Simulation summary

According to DFT (r2SCAN), an O atom (bonded to 1 In, 2 Ga and 1 Zn; to 1 In, 1 Ga and 1 Zn without the defect; 2.39 Å from the defect) at interstitial H (charge -1; as H on metal; nearest metals Ga at 1.7 Å, Zn at 1.7 Å, Ga at 2.5 Å, Zn at 2.7 Å and Ga at 3.0 Å) in a-InGaZnO (In:Ga:Zn = 1:2:1) (remark: not checked against measurements; a learned potential made the glass; usually not the lowest form at this charge; includes a lasting rearrangement of the glass; without the cell's charged background, about 0.2 eV higher per unit of positive charge; with the core hole its sign may differ) has an initial-state O 1s binding-energy shift (relative to its element's mean in the defect-free film) of 0.49 eV and an initial-state O 1s binding-energy shift (relative to the same atom without the defect) of 0.46 eV.
At the r²SCAN+rVV10 level, the etch step (*Ge)3GeF + HF(g) + H2O(g) → (*Ge)2GeF2 + *GeH + H2O(g) (HF breaking the Ge-Ge back bond, with H2O as the proton's relay) on Ge(111), with one H on each top Ge atom (1.25 nm² cell) (remark: not checked against measurements) shows a co-adsorption energy of both molecules before reaction (negative if bound) of -0.98 eV, a reaction energy (from the separated reactants to the separated products) of 0.24 eV, a reaction energy (from the separated reactants to the adsorbed products, before desorption) of -0.08 eV and a desorption energy of the gaseous product of 0.32 eV.
According to DFT (r2SCAN), an O atom (bonded to 2 In and 1 Ga; 2.59 Å from the defect) at an O vacancy (charge +2; the missing O was bonded to 1 In and 2 Ga; nearest metals In at 2.1 Å, Ga at 2.6 Å, Ga at 2.6 Å, In at 3.3 Å and Zn at 3.4 Å) in low-density non-crystalline InGaZnO4 (mass density 5.53 g/cm³) (remark: such values missed their lab check; a learned potential made the glass) has a quadrupole coupling C_Q of ¹⁷O of -3.26 MHz and a field-gradient asymmetry η of 0.85.
According to ωB97X-D3(BJ), gaseous ZnMe(NMe2)⁺ (doublet, cation of: (dimethylamido)(methyl)zinc) (remark: a structure keeps a stray imaginary mode) has a Zn-C distance (center to ligand) of 1.912 Å, a Zn-N distance of 1.952 Å and a C-Zn-N angle of 180 degrees.